{"compound": "gaseous VCl3(NHMe)", "system": "name: trichloro(methylamido)vanadium", "method": "binary-encounter-Bethe (BEB) theory on G0W0 levels//ωB97X-D3(BJ)", "remark": "not checked against measurements", "total ionization cross section at an incident electron energy of 70 eV [Å²]": 19.2, "total ionization cross section at an incident electron energy of 100 eV [Å²]": 18.7, "total ionization cross section at an incident electron energy of 200 eV [Å²]": 14.8, "total ionization cross section at an incident electron energy of 500 eV [Å²]": 8.69, "total ionization cross section at an incident electron energy of 1000 eV [Å²]": 5.26}
{"compound": "gaseous Ti(OMe)4(SMe2)", "system": "name: (dimethyl sulfide)tetramethoxotitanium", "method": "binary-encounter-Bethe (BEB) theory on Hartree-Fock orbitals with an ωB97M-V threshold", "remark": "not checked against measurements", "total ionization cross section at an incident electron energy of 70 eV [Å²]": 29.3, "total ionization cross section at an incident electron energy of 100 eV [Å²]": 29.1, "total ionization cross section at an incident electron energy of 200 eV [Å²]": 23.8, "total ionization cross section at an incident electron energy of 500 eV [Å²]": 14.3, "total ionization cross section at an incident electron energy of 1000 eV [Å²]": 8.76}